crystal, symmetry, functional, calculated band gap [eV]
WVC2, P-6, MS-PBEl, 0.00
monoclinic Rb3BAs2, C2/c, evGW@r2SCAN, 3.00